RbHS (Cmc21), at 3 GPa | HSE06 (remark: doubtful: it includes the strain energy of another functional's geometry) | relative enthalpy ΔH vs. the Cmcm polymorph 5.790 meV per atom